Simulation summary

formula & symmetry & case & theory & remark & result \\
\hline
anatase-phase TiO$_2$ (space group I41/amd) with 1.56% of the Ti atoms replaced by Sb (4.6×10²⁰ cm⁻³) & - & periodic dopants in the neutral charge state, lattice vectors of the r2SCAN-relaxed undoped host & r²SCAN & not checked against measurements & change in the Fermi level's height above the CBM on including SOC (rigid bands of the undoped host filled with as many electrons) 0.000 eV \\
bare GaSb(110) & - & etch step *GaF + HF(g) → *GaF-F + H (on 1 Sb), where F is shared with Ga (HF splitting its H-F bond; once the site has reacted with 1 HF), 1.58 nm² cell & rev-vdW-DF2//r²SCAN+rVV10 & not checked against measurements & E$_{ads}$ of the reactant (negative if bound) -0.73 eV; relative energy of the product (separated reactants = 0) -0.33 eV \\
sinoite (disilicon dinitride oxide) & - & silicon-site cobalt, total magnetic moment 4 μB for q = -1 and 3 μB for q = -2 & DD-r²SCAN & such values missed their lab check & relaxation energy in charge state -1, from the equilibrium geometry of charge state -2 0.84 eV; HR factor, q = -1, starting at the q = -2 geometry 13; 1D effective phonon energy ħΩ, charge -1, -1/-2 CCD 55 meV; relaxation energy in charge state -2, from the equilibrium geometry of charge state -1 0.82 eV; HR factor, q = -2, starting at the q = -1 geometry 13; 1D effective phonon energy ħΩ, charge -2, -1/-2 CCD 52 meV \\
reaction Ir(MeCp)(cod)* → Ir(cod)* + (MeCp)* on Ir(211) precovered with 7.7 NH per nm² & - & 1.82 nm² cell, cod: 1,5-cyclooctadiene & r²SCAN+rVV10//rev-vdW-DF2 & the same calculation in rev-vdW-DF2 missed its lab check on clean surfaces' barriers; it binds differently on the clean surface & ΔΔE_TS (covered − clean, each vs. gas phase) 3.84 eV \\
wurtzite AlN alloyed with B and Lu at 16.7% and 16.7% of the cation sites, respectively & - & no applied stress, one quasirandom Al$_{32}$B$_8$Lu$_8$N$_{48}$ supercell, single-domain homogeneous reversal by way of the h-BN-type structure & r²SCAN & not checked against measurements & energy barrier to polarisation reversal, ΔE$_b$ 255.8 meV per formula unit; total energy change on polarization reversal with the dopant configuration frozen -15.8 meV per formula unit; ½ΔP on switching, c-axis component 123.2 μC cm⁻² \\
MoP & P-6m2 & cleavage on the (10-10) plane, WC-type structure & r²SCAN & this method missed its lab check; r2SCAN probably overstates the clean faces' magnetism; leaves out plastic flow and lattice trapping & Griffith fracture toughness K_Ic (min. over crack front orientations) 1.15 MPa m^0.5; Griffith K_Ic for the toughest crack-front direction 1.23 MPa m^0.5 \\
the aqueous cleavage of the Si-N bond of SiF3-NHCH3 (a cluster model of SiCN) by H3PO4 & - & 3 further explicit waters, etchant at 1 mol/L, associative path & LC-ωPBE-D3(BJ)/SMD//B3LYP-D4 & this method missed its lab check & G$_{rel}$ of the 4th intermediate (adduct, 25 °C, separated reactants as reference) -68.3 kJ mol⁻¹; Gibbs free energy of the fifth transition state (Si–N bond cleavage) relative to the separated reactants at 25 °C 0.4 kJ mol⁻¹; ΔG(separated reactants → product complex) at 25 °C -94.2 kJ mol⁻¹ \\
Ge(100)-(2×1), with one OH and one H on each dimer, and every OH on the same side of the row & - & Cl atom (bonded to Ge of the surface) of reacted BCl3 (split into BCl2HO (with OH from the slab, with no bond to the surface) and Cl (on Ge)), coverage 0.78 per nm² & r²SCAN+rVV10 & other products may be lower & Cl–Ge bond length to the surface 2.20 Å; Δz above the uppermost heavy atom of the adsorbate-free surface 0.4 Å \\
reaction Co(acac)2* → Co(acac)* + acac* on Co/Si-terminated CoSi(100) precovered with 14.1 Si per nm² & - & 1.56 nm² cell, acac: acetylacetonate & harmonic transition-state theory on optB88-vdW//rev-vdW-DF2 & the same calculation in rev-vdW-DF2 missed its lab check on clean surfaces' barriers; the surface itself rearranges; DFT didn't follow the whole path; may be too fast, as any rise to the separated fragments isn't counted & log10 of the reaction probability per gas-surface collision at 300 °C 0.0 \\
monoclinic hafnium oxide & - & pair made of hafnium-site zirconium and hafnium-site lanthanum, total magnetic moment 1 μB for q = 0 and 0 μB for q = -1 & HSE & from an extrapolated curve; such values missed their lab check & relaxation energy in charge state 0, from the equilibrium geometry of charge state -1 1.08 eV; HR factor, q = 0, starting at the q = -1 geometry 34 \\
ligand-exchange pathway from MoH$_2$(O)Cl$_2$ + AlH$_3$ to MoH$_3$(O)Cl + AlH$_2$Cl in the gas phase & - & - & ωB97X-D3(BJ) & - & interatomic distance R(Al-Cl) of the newly created bond in the second product 2.10 Å; Mayer bond order between the newly bonded Al and Cl atoms in the second product 1.18; q$_{Hirshfeld}$(Al) in product 2 0.52 e \\
the aqueous cleavage of the Sc-N bond of ScF2(H2O)-NHSc(OH)2(H2O) (a cluster model of ScN) by F⁻ & - & 3 further explicit waters, etchant at 1 mol/L, a path on which the metal first binds the new group & LC-ωPBE-D3(BJ)/SMD//B3LYP-D4 & this method missed its lab check; the change with temperature is unreliable; the metal has fewer neighbors than in many solids, so may react far more easily than its film; the metal may hold too few waters; ωB97M-V's barriers on metals are below measured ones; forms with a further bridge, which can be much lower, were left out & common logarithm of the transition-state theory (TST) rate per bond per second in 1 molar etchant at 80 °C 5.5 \\
HfZrO4 & Pc & Si on Hf's site next to W on Hf's site, polar orthorhombic phase, Hf and Zr in alternate (001) planes, charge +1, spin 1/2, about C1 symmetry, nucleus: O with 1 W at 1.87 Å and 2 Zr at 2.09 to 2.16 Å, 1.87 Å from the atom with the most spin & HSE & - & isotropic ¹⁷O hyperfine constant A$_{iso}$ 3.46 MHz; electron–nuclear dipolar coupling constant T for ¹⁷O (A∥ = A$_{iso}$ + 2T) -3.80 MHz; e²qQ/h for ¹⁷O 2.73 MHz; nuclear quadrupole coupling asymmetry η 0.56; spin density integrated over the atom's Voronoi cell 0.013 electrons; s-projected spin magnetization within the atom's PAW sphere -0.001 electrons \\
6-atom Nb cluster on clean beta-phase Mo$_2$N(001) & - & adsorption only, no surface reaction & r²SCAN+rVV10 & this method missed its lab check; rests on an intact structure that is metastable against reacting with the surface; the slab's magnetism may be an artefact & energy of the heaped or upright form relative to the flat-lying form 0.35 eV \\
HfC (hafnium carbide) & No. 225 & Pd impurity, Δμ$_i$ ≤ 0 and vacancy E$_f$ ≥ 0 as the only bounds on the rich limits, no limits from other compounds & RPBE on r²SCAN geometries & the same calculation in r2SCAN missed its lab check; this route is in doubt & Hf-rich equilibrium activation enthalpy of diffusion via V_Hf, with its most stable site as the zero of energy 12.25 eV; equilibrium activation energy Q for diffusion via Hf vacancies in the C-rich limit, measured from its lowest-energy site 9.45 eV \\
single Al adatom at a densely packed step edge of Rh(100) & - & - & GGA-PBEsol & - & E(step foot) − E(terrace) -0.427 eV \\
wurtzite aluminum nitride & No. 186 & aluminum-site vanadium, charge -1, spin 3/2, about C1 symmetry, nucleus: Al with 4 N at 1.84 to 1.91 Å, 3.14 Å from the atom with the most spin & PBEsol on HSE06 geometries & - & quadrupole coupling constant C$_Q$(²⁷Al) -4.41 MHz; spin density integrated over the atom's Voronoi cell 0.017 electrons \\
ordered In$_{0.25}$Al$_{0.75}$P & No. 215 & indium-site tungsten, alloy with ordered site occupancies, growth conditions best suited to forming the defect, μ_W − μ_W(elemental) = -0.43 eV, μ_In − μ_In(elemental) = -0.35 eV & r²SCAN with HSE06 band edges & the defect may not keep this charge in a larger cell; not checked against measurements & E$_f$(q = +3, E$_F$ = E$_{VBM}$) 1.65 eV \\
amorphous InZnO_x (In/Zn = 1/1) & - & O atom (bonded to 2 In and 2 Zn; 3.26 Å from the defect) at an O vacancy (charge +2; the missing O was bonded to 2 In and 2 Zn; nearest metals Zn at 2.1 Å, Zn at 2.2 Å, In at 2.3 Å, In at 2.8 Å and In at 3.3 Å) & r²SCAN & not checked against measurements; a learned potential made the glass; without the cell's charged background, about 0.2 eV higher per unit of positive charge; with the core hole its sign may differ & O 1s XPS binding energy shift (initial-state approximation) referenced to the mean of all O sites in the defect-free film 0.04 eV; O 1s BE shift (initial state only, same atom, defective minus pristine) 0.25 eV \\
gaseous MoCl5(NiPr2)⁻ & - & doublet, anion of: pentachloro(diisopropylamido)molybdenum & ωB97X-D3(BJ) & - & largest ∠Cl–Mo–N 180 deg \\
MgAl2O4 spinel & Fd-3m & vanadium (V, which isn't a vacancy) on Mg's site, in the growth that favours it most, with chemical potentials relative to the elements of -0.04 eV for V and -1.62 eV for Mg & r²SCAN with HSE06 band edges & an unsure finite-size correction; not checked against measurements & E$_f$(q = +3, E$_F$ = E$_{VBM}$) -7.86 eV \\
amorphous SiO$_2$ surface carrying 4.1 × 10¹⁴ OH/cm² & - & band of the Si-O stretch of OH bonded to Si (the 3rd highest in wavenumber of 3 such; 2 modes per cell) at the reacting site after the step O-SiHCl2* + H2O → O-SiHCl(OH)* + HCl (earlier: SiHCl3 binds at O-H and loses Cl as HCl), 1.5 nm² supercell & GGA-PBEsol & not checked against measurements; one small patch, and a learned potential made the glass; the product may have lower forms; rough, from few k-points & absolute IR intensity A per cell (E ∥ surface, both directions summed) 600 km/mol \\
one Ag adatom on strained Cu(110) (ε$_{xx}$ = ε$_{yy}$ = +1.5%) & - & - & transition-state theory on PBEsol with r²SCAN+rVV10's prefactor & not checked against measurements & site-to-site jump frequency per path along the second-easiest direction at 25 °C 1.7e-06 s⁻¹; site-to-site jump frequency per path along the second-easiest direction at 100 °C 0.0076 s⁻¹; site-to-site jump frequency per path along the second-easiest direction at 250 °C 110 s⁻¹; site-to-site jump frequency per path along the second-easiest direction at 400 °C 22000 s⁻¹ \\
bare (001) surface of C54-TiSi$_2$ & - & Cl atom (bonded to Ti of the surface) of reacted SiH3Cl (split into SiH3 (on Si and Ti) and Cl (on Ti)), θ = 0.64 nm⁻² & r²SCAN ΔSCF on r²SCAN+rVV10 geometries & not checked against measurements; the thin slab distorts; the surface is metastable, as it has a lower form; other products may be lower & Cl 2p3/2 binding energy shift relative to Cl bonded to Si in gas-phase SiH$_3$Cl (work function of the adsorbate-free surface added) -4.49 eV; Cl 2p3/2 BE shift, initial-state part (adsorbate-free surface WF added, reference: Cl bonded to Si in gas-phase SiH$_3$Cl) -1.37 eV; electronic relaxation part of the work-function-corrected chlorine 2p3/2 XPS shift vs. Cl attached to Si in SiH$_3$Cl vapour (Φ of the adsorbate-free surface added) -3.12 eV \\
4H-SiC & P63mc & P on Si's site next to a vacancy of Si, 4H polytype, charge -3, Cs symmetry, atom: the defect's P, with 4 C as neighbours & r²SCAN & the defect has a further local mode, which wasn't calculated & ω$_E$ (stiffest axis, all other atoms clamped) 592 cm^-1; Einstein wavenumber along the intermediate principal axis (all other atoms fixed) 498 cm^-1; Einstein-oscillator wavenumber ν̃_E for one atom vibrating along its axis of smallest force constant in an otherwise rigid lattice 467 cm^-1 \\
loss of one CH$_3$CH(CH$_2$)CH$_3$ ligand from adsorbed Al(CH$_3$CH(CH$_2$)CH$_3$)3 to give adsorbed Al(CH$_3$CH(CH$_2$)CH$_3$)2 and adsorbed CH$_3$CH(CH$_2$)CH$_3$ on Al/Ni-terminated NiAl(110) carrying 1.8 CH$_2$CHCH$_2$ per nm² & - & 1.64 nm² surface supercell & harmonic transition-state theory on optB88-vdW//rev-vdW-DF2 & the same calculation in rev-vdW-DF2 missed its lab check on clean surfaces' barriers; the barrier may be too high, as the path starts above the reactants' lowest state; the saddle has no imaginary mode on a rigid slab; the layer rearranges into a higher form than its reference, and a lower one may exist; any barrier to entering the layer is left out; may be too fast, as any rise to the separated fragments isn't counted & log10 of the reactive sticking coefficient at 300 °C, neglecting site blocking by the layer 0.0 \\
Zn substituting for Al near the a-Al$_2$O$_3$/a-InGa$_3$Zn$_2$O$_8$ interface & - & 5-coordinated site (all O) in amorphous InGa$_3$Zn$_2$O$_8$, 0.2 Å away from interface 1 & TASK & one site in one model; shallow levels aren't counted & thermodynamically stable charge state for all Fermi levels in the gap of amorphous InGa$_3$Zn$_2$O$_8$ -1 e \\
a-In–Ga–Zn–O with cation ratio In:Ga:Zn = 1:3:6 & - & Zn atom (bonded to 4 O; 2.85 Å from the defect) at interstitial H (charge +1; as a hydroxyl; nearest metals Zn at 2.3 Å, Zn at 2.4 Å, Zn at 2.5 Å, Ga at 2.8 Å and Zn at 2.8 Å) & HSE06 on r²SCAN geometries & such values missed their lab check; a learned potential made the glass; the sign means little, as η is near 1 & C_Q(⁶⁷Zn) -24.4 MHz \\
SiCl$_4$* → SiCl$_3$* + Cl* over RuSi(110) in the CsCl structure type, Ru/Si-terminated, carrying 6.2 CO/nm² & - & 0.97 nm² surface supercell & harmonic transition-state theory on rev-vdW-DF2 & this method missed its lab check on clean surfaces' barriers; may be too fast, as any rise to the separated fragments isn't counted; DFT didn't follow the whole path & log10(k$_f$/s⁻¹) at 200 °C 0.0; log10(k$_f$/s⁻¹) at 300 °C 2.1; log10(k$_f$/s⁻¹) at 400 °C 3.5; log10 of the reactive sticking coefficient at 300 °C, neglecting site blocking by the layer -10.2 \\
OH* → H* + O* on Si-terminated Mo$_3$Si(110) with 17.7 O/nm² preadsorbed & - & 1.35 nm² surface supercell & rev-vdW-DF2 & this method missed its lab check on clean surfaces' barriers; the layer has a lower arrangement that the search missed; the barrier may be too high, as the path starts above the reactants' lowest state; the surface itself rearranges; counts from the reactant's rearranged layer; the top may be too high, as its layer is in a higher form than the reactant's; may include a further rebuilding of the surface & ΔΔE_TS (covered − clean, each vs. gas phase) 0.02 eV \\
bare TiN(100) & - & ordered monolayer of the phosphonic acid C11H23O3P (R-PO(OH)2 → RPO3H* + ½ H2, R = undec-10-enyl), 3.2 molecules per nm², 2 per cell & rev-vdW-DF2 & this kind of calculation missed its lab check; such tilts were far too large & average inclination of the tails to the substrate normal 55 deg \\
Hf(CpH)(NH2)Cl2 adsorbed on Hf/N-terminated HfN(100) & - & - & rev-vdW-DF2 & - & q$_{ads}$ (Bader) -1.06 e; work function shift on adsorption at 1 adsorbate per 1.03 nm² 0.57 eV; highest harmonic vibrational frequency of the adsorbate 3444 cm^-1 \\